Q: What does DFT-PBE give for rhombohedral C₂TaV (R3̄m) (+1.5% [0001] uniaxial strain)?
A: The cell volume per atom is 10 Å³/atom.